First-principles data

monoclinic Al₃InS₄ [Pm] | r²SCAN50 | theoretical band gap: 4.8 eV
RuPt5 [Amm2] | SevenNet-0 (machine-learned potential) | bulk modulus: 242 GPa
Zr4SnS8 [R-3m] | DFT (PBEsol) | density of states within about 0.4 eV of the Fermi level: 0.363 states/eV per atom
tetragonal Pd₄AuCu₃ [P4/mmm], Ni-on-Cu substitution (site 2 of 3), 1 in 12 | vdW-DF-C09 (remark: doubtful: it includes the strain energy of another functional's geometry) | substitution energy: 0.4 eV
LaH₂Cl, neutral Cl monovacancy in a sheet, 72-atom cell | WC (remark: doubtful) | electron affinity: 3.8 eV
monoclinic Ag₁₀FeCu₅ [Cm], close pair | DFT (r2SCAN) (remark: doubtful: the run may have ended in a false, metastable or unconverged electronic or spin state) | interaction energy of the pair (negative for attraction): -0.383 eV
monoclinic La₃Co₂Ga₃ [C2/m], (0 1 0)-oriented surface, 8.7 Å film | DFT (PBEsol) | work function: 3.4 eV
orthorhombic TaVSi [Pnma], Al-on-Si substitution, 1 in 8 | DFT (r2SCAN) | density of states within about 0.4 eV of the Fermi level: 0.385 states/eV per atom
orthorhombic LaRuIn₄ [Pmma] | DFT (r2SCAN) | formation energy: -0.5 eV per atom
tetragonal CaMgAgGaSe₄ [I4̄] | DFT-LDA | volume: 27 Å³ per atom
monoclinic lanthanum(III) selenide [P2₁/m], (1 0 0)-oriented surface, 8.2 Å film | HISS | theoretical smallest direct gap: 2.517 eV; vs measured: bulk La2Se3 (I-43d): band gap = 2.3 eV
monoclinic Ba₆NO₃F₂ [C2/m] | DFT (PBEsol) | formation energy: -2.4 eV per atom
3R-MoS2 [R3m], Si substituting for Mo, 1 in 12 | optB88-vdW (remark: doubtful: it includes the strain energy of another functional's geometry) | substitution energy: 4.2 eV
tetragonal Mg₂Hf₂Ti [I4/mmm] | DFT (r2SCAN) | lattice constant a: 3.021 Å | lattice constant c: 23.26 Å | density: 7.093 g/cm³ | mean distance to the nearest neighbour: 2.997 Å | shortest distance between two atoms: 2.980 Å
dicopper tin trisulfide, slab model of the (010) surface, about 11 Å thick (on the ordered crystal's own axes) | MS0 | ionization energy: 4.7 eV
CdMg4ZnTe6 [Cm] | DFT (PBEsol) | hole mass (harmonic mean over directions): 0.424 m_e | energy of mixing from CdZn5Te6 and CdMg5Te6 in the Cm structure: 8.407 meV/atom
tetragonal Ti₄WMn₅ [P4/mmm] | MACE-MPA-0 (machine-learned potential) | lowest optical phonon at the zone centre (negative if imaginary): 56.81 cm⁻¹
monoclinic Cu₄ZnAl [C2/m] | DFT (r2SCAN) (remark: doubtful) | density of states within about 0.4 eV of the Fermi level: 0.255 states/eV per atom
orthorhombic Nb₆Mo₅Mn [Immm], (0 0 1)-oriented surface, 20.2 Å film | DFT (r2SCAN) | density of states within about 0.2 eV of the Fermi level: 0.707 states/eV per atom
CdSe [Fm-3m] | DFT (PBEsol) | density of states within about 0.4 eV of the Fermi level: 0.329 states/eV per atom
BaTeSe2 [C2/c] | PET-OMat-S (machine-learned potential) | formation energy: -1.0 eV per atom
orthorhombic SrZnOTe [Cmc2₁], (1 0 0)-oriented surface, 8.5 Å film | hybrid DFT (HSE06) | ionization energy: 5.4 eV
tetragonal FrLiHgSe₂ [I4̄m2] | DFT (PBEsol) (remark: without LO-TO splitting) | highest zone-center phonon: 275 cm⁻¹
trigonal Ca₃Ag₃As₂Sb [P31m], Zn-on-Ag substitution, 1 in 18 | DFT (r2SCAN) (remark: doubtful) | substitution energy: 0.8 eV